{"formula": "AsInO3", "sg": "Pna21", "xc": "PBEsol", "lowest ω_opt(Γ) (< 0 if imaginary) [cm^-1]": 66.11, "mean high-frequency relative permittivity": 5.159, "directionally averaged long-wavelength refractive index": 2.271}
{"formula": "TiCo2Pt", "sg": "P4/mmm", "case": "(001) in-plane biaxial strain of -2.25%", "xc": "SevenNet-l3i5 (machine-learned potential)", "lowest ω_opt(Γ) (< 0 if imaginary) [cm^-1]": -47.91}
{"formula": "NbBSe", "sg": "R-3m", "xc": "HSE06+D3(BJ)", "lowest ω_opt(Γ) (< 0 if imaginary) [cm^-1]": 111.5}
{"formula": "La6Sn3O2", "sg": "I4/mmm", "xc": "PBEsol", "lowest ω_opt(Γ) (< 0 if imaginary) [cm^-1]": 39.91}
{"formula": "C", "sg": "Fd-3m", "case": "+2.4% uniaxial strain along [111]", "xc": "r²SCAN+D4", "lowest ω_opt(Γ) (< 0 if imaginary) [cm^-1]": 1256, "mean high-frequency relative permittivity": 5.826, "directionally averaged long-wavelength refractive index": 2.414, "signed birefringence (nε − nω)": 0.072, "experimental value": "unstrained C (diamond, Fd-3m): electronic permittivity = 5.76 (square of refractive index), refractive index = 2.4 (visible); unstrained C (graphite, P63/mmc): size of the birefringence = 0.5 (single crystal)"}
{"formula": "ScYPtGa", "sg": "Amm2", "xc": "PBEsol", "lowest ω_opt(Γ) (< 0 if imaginary) [cm^-1]": 94.45, "λ": 0.741, "average distance an electron travels between collisions at 300 K [nm]": 2.115}
{"formula": "Rb2CaMgF6", "sg": "Fm-3m", "case": "under 3 GPa pressure", "xc": "r²SCAN", "lowest ω_opt(Γ) (< 0 if imaginary) [cm^-1]": 86.03}
{"formula": "MgAl2SnO6", "sg": "P-3m1", "xc": "r²SCAN+D3(BJ)", "lowest ω_opt(Γ) (< 0 if imaginary) [cm^-1]": 59.25, "κl,avg (300 K) [W/(m·K)]": 28.72, "lattice thermal conductivity κ⊥ (normal to c) at 300 K [W/(m·K)]": 41.65, "κl,avg (300 K, no isotope scattering) [W/(m·K)]": 29.69}